First-principles data

PBE predicts that F3N3Pb2Sn2 (Pmmm) has a theoretical density of 8.156 g/cm3, an average nearest-neighbor distance ⟨dNN⟩ of 2.280 Å, a lattice constant a of 3.964 Å, a cell length b of 4.256 Å, a c-axis lattice parameter of 9.061 Å and a ⟨dNN⟩ (Sn site, 6-fold coordination) of 2.168 Å.

PBEsol predicts that AsCuMn (Pmm2) has a theoretical density of 7.839 g/cm3, an average nearest-neighbor distance ⟨dNN⟩ of 2.442 Å, a lattice constant a of 3.625 Å, a cell length b of 3.742 Å, a c-axis lattice parameter of 6.041 Å and a mean first-shell distance ⟨R⟩ for the Cu site of 2.600 Å.

rev-vdW-DF2 predicts that B2N3Sb (C2/m) has a theoretical density of 4.121 g/cm3, an average nearest-neighbor distance ⟨dNN⟩ of 1.556 Å, a lattice constant a of 14.04 Å, a cell length b of 2.716 Å, a c-axis lattice parameter of 9.051 Å and an angle between the a and c axes of the conventional cell of 120.1 deg.

PBE predicts that AsBiCd3 (Cmme) has a theoretical density of 6.907 g/cm3, an average nearest-neighbor distance ⟨dNN⟩ of 2.830 Å, a lattice constant a of 8.267 Å, a cell length b of 10.33 Å, a c-axis lattice parameter of 6.997 Å and a ⟨dNN⟩ (Bi site, 6-fold coordination) of 3.119 Å.

PBE gives MgO8SnTa2 (Amm2) a theoretical density of 6.194 g/cm3, an average nearest-neighbor distance ⟨dNN⟩ of 1.933 Å, a lattice constant a of 6.361 Å, a cell length b of 5.684 Å, a c-axis lattice parameter of 9.385 Å and a ⟨dNN⟩ (Ta site, 6-fold coordination) of 2.028 Å.

PBE gives LuNbO4 (P-4m2) a theoretical density of 7.970 g/cm3, an average nearest-neighbor distance ⟨dNN⟩ of 2.076 Å, a lattice constant a of 3.574 Å, a c-axis lattice parameter of 5.413 Å and a ⟨dNN⟩ (Lu site, 4-fold coordination) of 2.146 Å.

PBE+D3(BJ) predicts that B2InN3 (P-6m2) has a theoretical density of 4.243 g/cm3, an average nearest-neighbor distance ⟨dNN⟩ of 1.793 Å, a lattice constant a of 2.600 Å, a c-axis lattice parameter of 23.85 Å and a ⟨dNN⟩ (In site, 3-fold coordination) of 2.375 Å.

PBE predicts that Ta3Zr3Sb2 (Pmm2) has a theoretical density of 10.88 g/cm3, an average nearest-neighbor distance ⟨dNN⟩ of 2.761 Å, a lattice constant a of 5.386 Å, a cell length b of 5.484 Å, a c-axis lattice parameter of 5.477 Å and a ⟨dNN⟩ (Zr site, 14-fold coordination) of 3.174 Å.

r²SCAN predicts that Hf2O6Sn (Immm) has a theoretical density of 9.821 g/cm3, an average nearest-neighbor distance ⟨dNN⟩ of 2.177 Å, a lattice constant a of 3.539 Å, a cell length b of 5.052 Å, a c-axis lattice parameter of 10.81 Å and a ⟨dNN⟩ (Sn site, 8-fold coordination) of 2.190 Å.

PBE gives O8Si3Zr (P3) a theoretical density of 2.224 g/cm3, an average nearest-neighbor distance ⟨dNN⟩ of 1.653 Å, a c-axis lattice parameter of 9.201 Å and a ⟨dNN⟩ (Zr site, 4-fold coordination) of 1.957 Å.

LDA gives BaCdVO4 (I4mm) a theoretical density of 6.739 g/cm3, an average nearest-neighbor distance ⟨dNN⟩ of 2.054 Å, a lattice constant a of 3.783 Å, a c-axis lattice parameter of 12.55 Å and a ⟨dNN⟩ (Cd site, 9-fold coordination) of 2.618 Å.

PBEsol gives As4GeMgSi2 (I-4) a theoretical density of 4.071 g/cm3, an average nearest-neighbor distance ⟨dNN⟩ of 2.432 Å, a lattice constant a of 6.117 Å, a c-axis lattice parameter of 9.872 Å and a ⟨dNN⟩ (As site, 2-fold coordination) of 2.372 Å.

PBE gives PW (F-43m) (at 10 GPa) a theoretical density of 9.520 g/cm3, an average nearest-neighbor distance ⟨dNN⟩ of 2.300 Å and a shortest distance between tungsten and a neighbouring atom of 2.300 Å. In the lab, PW (MnP type, Pnma) at ambient pressure shows a density of 12.06 g/cm³ (direct density measurement).

PBEsol predicts that Hg8S5Se3 (P3m1) has a theoretical density of 7.756 g/cm3, an average nearest-neighbor distance ⟨dNN⟩ of 2.568 Å, a lattice constant a of 4.228 Å, a c-axis lattice parameter of 27.69 Å and a ⟨dNN⟩ (Hg site, 4-fold coordination) of 2.592 Å.

r²SCAN gives TaTi3Si3Ge (Pm) a theoretical density of 6.614 g/cm3, an average nearest-neighbor distance ⟨dNN⟩ of 2.500 Å, a lattice constant a of 5.023 Å, a cell length b of 3.674 Å, a c-axis lattice parameter of 6.550 Å and an angle between the a and c axes of the conventional cell of 90.05 deg.

r²SCAN predicts that CNb2Si (Pmc21) has a theoretical density of 6.596 g/cm3, an average nearest-neighbor distance ⟨dNN⟩ of 2.227 Å, a lattice constant a of 3.178 Å, a cell length b of 5.656 Å, a c-axis lattice parameter of 6.328 Å and a mean first-shell distance ⟨R⟩ for the Nb site of 2.720 Å.